{"compound": "Ag2MgGeS4", "space_group": "I-42m, No. 121", "method": "DFT (PBEsol)", "CBM effective mass [mₑ]": 0.16}
{"compound": "Ba2SiO4", "space_group": "P21/m, No. 11", "system": "-1.2% biaxial strain in the (100) plane", "method": "PBEsol+D3(BJ)", "CBM effective mass [mₑ]": 0.44}
{"compound": "YInF6", "space_group": "R-3", "method": "DFT (PBEsol)", "CBM effective mass [mₑ]": 0.66}
{"compound": "MgHg2S2Se", "space_group": "C2", "method": "r²SCAN+rVV10", "CBM effective mass [mₑ]": 0.36}
{"compound": "KLaRu2O6", "space_group": "C2/m, No. 12", "method": "r2SCAN meta-GGA", "CBM effective mass [mₑ]": 1.62}
{"compound": "ordered Si0.3Ge0.7", "space_group": "I-4m2, No. 119", "method": "r2SCAN meta-GGA", "CBM effective mass [mₑ]": 0.28}
{"compound": "GeIBr2", "space_group": "C2/m", "system": "at 3 GPa", "method": "rev-vdW-DF2", "CBM effective mass [mₑ]": 0.58}
{"compound": "ordered MgSn0.5Si0.5As2", "space_group": "I-4, No. 82", "system": "+2% biaxial strain in the (100) plane, other dimensions held", "method": "BLYP+D3(BJ)", "CBM effective mass [mₑ]": 0.08}
{"compound": "GeSc2Te4", "space_group": "I-4m2, No. 119", "method": "HSE06 hybrid DFT", "CBM effective mass [mₑ]": 0.40}
{"compound": "ordered Mg0.5Zn0.5S", "space_group": "Pmc21, No. 26", "system": "-3.6% uniaxial strain along [010], other dimensions held", "method": "PBEsol+D3(BJ)", "CBM effective mass [mₑ]": 0.21}
{"compound": "Ca2Pb3O8", "space_group": "C2/m, No. 12", "method": "r2SCAN meta-GGA", "CBM effective mass [mₑ]": 0.36}
{"compound": "C5Cl3MnO5Sn", "space_group": "P21/c, No. 14", "system": "-2% biaxial strain in the (001) plane", "method": "r2SCAN meta-GGA", "CBM effective mass [mₑ]": 1.87}
{"compound": "GeBi4S7", "space_group": "Cm", "method": "r²SCAN+rVV10", "CBM effective mass [mₑ]": 0.22}
{"compound": "Pb2CdSnS4", "space_group": "R-3m, No. 166", "method": "DFT (PBEsol)", "remark": "doubtful: the gap is so narrow that the bands may be inverted", "CBM effective mass [mₑ]": 0.15}
{"compound": "Ga2Al4P3Sb3", "space_group": "Pmm2, No. 25", "method": "DFT (PBEsol)", "CBM effective mass [mₑ]": 0.13}
{"compound": "CaMgTi2O6", "space_group": "Pmn21, No. 31", "method": "DFT (PBEsol)", "remark": "doubtful", "CBM effective mass [mₑ]": 1.00}
{"compound": "Tl2SeCl4Br2", "space_group": "I4/mmm, No. 139", "method": "HSE06 hybrid DFT", "CBM effective mass [mₑ]": 0.53}
{"compound": "TiAlO3", "space_group": "R3m, No. 160", "method": "LDA+U+SOC", "remark": "doubtful", "CBM effective mass [mₑ]": 3.84}
{"compound": "InVO4", "space_group": "I41/a, No. 88", "method": "rMS-RPBEl", "CBM effective mass [mₑ]": 1.06}
{"compound": "C6Al2Cl10N2S4", "space_group": "P-1", "system": "at 1 GPa", "method": "HSE06+D3(BJ)", "remark": "doubtful", "CBM effective mass [mₑ]": 2.03}
{"compound": "Na3TeF", "space_group": "Pm-3m, No. 221", "system": "+0.5% biaxial strain in the (001) plane", "method": "r2SCAN meta-GGA", "CBM effective mass [mₑ]": 0.26}
{"compound": "La2GeCl2", "space_group": "R-3m", "system": "+0.8% biaxial strain in the (0001) plane", "method": "HSE06+D3", "CBM effective mass [mₑ]": 0.41}
{"compound": "BiInS3", "space_group": "Cmc21, No. 36", "method": "TASK", "CBM effective mass [mₑ]": 0.64}
{"compound": "PbHg2Zn2Se5", "space_group": "R3m, No. 160", "method": "r²SCAN+rVV10", "remark": "doubtful: the gap is so narrow that the bands may be inverted", "CBM effective mass [mₑ]": 0.06}